Calculated properties

Formula  Symmetry  Case  Theory  Remark  Result
single Cu interstitial in amorphous sp² BN  -  charge state +1, averaged over cells  r²SCAN  the glass is a bond-switching model  Bader charge of Cu at the migration saddle point 0.69 e; net spin moment at the transition state of migration 0 μB; distance between Cu and the closest neighboring atom in the activated state of migration 1.99 Å; strain energy of the amorphous host at the migration saddle point -1.31 eV
monoclinic HfO<sub>2</sub>  -  interstitial copper, charge -1, atom: Cu with 4 O at 1.95 to 2.38 Å and 5 Hf at 2.54 to 2.81 Å, part of the defect  r²SCAN  -  ground-state Bader charge of Cu -0.03 e
Ru  P63/mmc  Cu on Ru's site at the I1 stacking fault on (0001)  r²SCAN  -  Bader charge of Cu at the site nearest the fault plane 0.07 e; nearest-neighbour distance of Cu at the site closest to the fault plane 2.665 Å; copper Bader net charge away from the fault (bulk-like site) 0.07 e; nearest-neighbor distance of Cu far from the fault 2.647 Å; relaxation volume at a bulk-like site far from the fault plane -1.2 Å3
ZrN  Fm-3m, No. 225  copper-for-nitrogen substitution  r²SCAN  -  partial charge on copper from Bader analysis -1.68 e; local magnetic moment on Cu 0.0 μB; trace of the relaxation volume tensor 11.0 Å3; nearest Cu–Zr separation 2.42 Å
one Cu atom on free-standing monolayer 1H-WSe2 with a vacancy of one W and three of its Se neighbours (cut from the upper face)  -  where it lands from above  r2SCAN+rVV10  -  atoms-in-molecules (AIM) charge on Cu 0.24 e; Hirshfeld moment on Cu 0.03 μB; net magnetic moment (spin) 1 μB; minimum Cu–Se separation 2.30 Å; minimum Cu–W separation 2.71 Å
Cu interstitial in a-SiOCN with 11% H  -  charge state -1, averaged over the lowest-energy site in each cell  r²SCAN  the glass is a bond-switching model  atoms-in-molecules (AIM) charge on Cu 0.25 e; net magnetic moment (spin) 0 μB
Cu(111) (clean surface)  -  surface Cu atom (bonded to 9 Cu, and to Al of the adsorbate; level with the adsorbate-free surface's top heavy atom; one of 2 alike) beside intact adsorbed AlMe3, adsorbed at a surface density of 1.14 × 10¹⁴ per cm²  r2SCAN on r2SCAN+rVV10 geometries  -  Bader charge on Cu in the ground state -0.13 e; Bader atomic charge q(Cu) in the core-hole final state, hole charge counted 0.38 e
an extra Cu atom in organosilicate glass (SiCOH) with one methyl group to three Si  -  charge 0, mean over cells  r²SCAN  the glass is a bond-switching model  Bader charge of Cu at the migration saddle point 0.16 e; net spin moment at the transition state of migration 1 μB; distance between Cu and the closest neighboring atom in the activated state of migration 1.86 Å; strain energy of the amorphous host at the migration saddle point 0.75 eV
Os  P6<sub>3</sub>/mmc, No. 194  substitutional copper atom  r²SCAN  -  partial charge on copper from Bader analysis 0.21 e; local magnetic moment on Cu 0.0 μB; trace of the relaxation volume tensor -1.5 Å3; nearest Cu–Os separation 2.68 Å
amorphous Ge<sub>2</sub>As<sub>3</sub>Se<sub>5</sub> with one added Cu atom  -  charge state 0, averaged over cells  r²SCAN  a learned potential made the glass; charge or spin leaves the guest in some cells  Bader charge of Cu at the migration saddle point 0.41 e; net spin moment at the transition state of migration 1 μB; distance between Cu and the closest neighboring atom in the activated state of migration 2.41 Å; strain energy of the amorphous host at the migration saddle point 1.03 eV
amorphous As<sub>2</sub>Se<sub>3</sub> with one added Cu atom  -  charge state 0, averaged over the lowest-energy site in each cell  r²SCAN  a learned potential made the glass; the guest binds to a flaw of the glass in some cells  atoms-in-molecules (AIM) charge on Cu 0.45 e; net magnetic moment (spin) 1 μB
amorphous Al<sub>2</sub>SiO<sub>5</sub> with one added Cu atom  -  charge state +2, averaged over the lowest-energy site in each cell  r²SCAN  a learned potential made the glass  atoms-in-molecules (AIM) charge on Cu 1.25 e; net magnetic moment (spin) 1 μB
MoN  Pnma, No. 62  copper-for-molybdenum substitution  r²SCAN  -  partial charge on copper from Bader analysis 0.73 e; local magnetic moment on Cu 0.0 μB; trace of the relaxation volume tensor -1.2 Å3; nearest Cu–N separation 2.20 Å; nearest Cu–Mo separation 2.74 Å
single Cu atom on unsupported 1H-phase MoTe<sub>2</sub> monolayer with one substitutional O at an upper-face Te site  -  adsorbed from below  r2SCAN+rVV10  -  atoms-in-molecules (AIM) charge on Cu 0.20 e; Hirshfeld moment on Cu 0.04 μB; net magnetic moment (spin) 1 μB; minimum Cu–Te separation 2.44 Å; minimum Cu–Mo separation 2.80 Å
an extra Cu atom in amorphous Y2O3  -  charge 0, mean over cells  r²SCAN  a learned potential made the glass; charge or spin leaves the guest in some cells  Bader charge on the copper (Cu) atom before migration 0.26 e; M<sub>tot</sub> at the migration IS 1 μB; nearest-neighbour distance of Cu in the initial state of migration 1.88 Å; strain energy of the glass in the initial state of migration -0.46 eV
an extra Cu atom in hydrogenated amorphous silicon nitride (SiN:H) with 20% H  -  charge +1, mean over cells  r²SCAN  the glass is a bond-switching model  Bader charge of Cu at the migration saddle point 0.61 e; net spin moment at the transition state of migration 0 μB; distance between Cu and the closest neighboring atom in the activated state of migration 1.90 Å; strain energy of the amorphous host at the migration saddle point 0.77 eV
CdTe  F-43m  interstitial Cu at the intrinsic stacking fault on (111), charge +1  r²SCAN  -  Bader charge on Cu at the most stable fault site 0.22 e; nearest-neighbour distance of Cu at the lowest-energy site in the fault 2.606 Å; copper Bader net charge away from the fault (bulk-like site) 0.24 e; nearest-neighbor distance of Cu far from the fault 2.643 Å
Mo2N  I41/amd  Cu migration by the vacancy mechanism, on Mo's site, paired with a vacancy of Mo  r²SCAN  -  net Bader charge of the Cu atom in the transition state 0.17 e; μ(Cu) at the transition state 0.03 μB; relaxation volume at the saddle point 0.0 Å3; minimum Cu-N distance at the transition state 2.09 Å; minimum Cu-Mo distance at the transition state 2.59 Å
WC  P-6m2, No. 187  migration of the copper interstitial  r²SCAN  -  net Bader charge of the Cu atom in the transition state -0.13 e; μ(Cu) at the transition state 0.0 μB; relaxation volume at the saddle point 13.9 Å3; minimum Cu-C distance at the transition state 1.85 Å; minimum Cu-W distance at the transition state 2.22 Å
single Cu impurity in carbon-doped silicon oxide (SiCOH) with 25% CH<sub>2</sub> bridging  -  charge state 0, averaged over cells  r²SCAN  the glass is a bond-switching model  Bader charge on the copper (Cu) atom before migration 0.64 e; M<sub>tot</sub> at the migration IS 1 μB; nearest-neighbour distance of Cu in the initial state of migration 1.50 Å; strain energy of the glass in the initial state of migration 4.73 eV
Mo2C  Pbcn  Cu migration by the vacancy mechanism, on Mo's site, paired with a vacancy of Mo, axes a < c < b  r²SCAN  -  net Bader charge of the Cu atom in the transition state 0.26 e; μ(Cu) at the transition state 0.0 μB; relaxation volume at the saddle point -5.5 Å3; minimum Cu-C distance at the transition state 2.04 Å
an extra Cu atom in amorphous NbN  -  relaxed from the largest voids, mean over sites  r²SCAN  a learned potential made the glass  Cu Bader charge at the local minimum 0.03 e; volume of the Bader basin of Cu at its resting site 13.3 Å3; Cu magmom, relaxed site 0.0 μB; nearest-neighbour distance from Cu at its equilibrium position 1.96 Å
amorphous Na<sub>2</sub>Si<sub>2</sub>O<sub>5</sub> with one added Cu atom  -  charge state -1, averaged over the lowest-energy site in each cell  r²SCAN  a learned potential made the glass  atoms-in-molecules (AIM) charge on Cu -0.04 e; net magnetic moment (spin) 0 μB
TaSi2  P6222  Cu migration by the vacancy mechanism, on Ta's site, paired with a vacancy of Ta  r²SCAN  -  QTAIM charge of Cu in the ground-state configuration -0.02 e; local magnetic moment on Cu in the most stable configuration 0.0 μB; defect-induced volume change upon relaxation, lowest-energy state -5.0 Å3; nearest copper-silicon separation in the lowest-energy state 2.43 Å; nearest copper-tantalum separation in the lowest-energy state 2.92 Å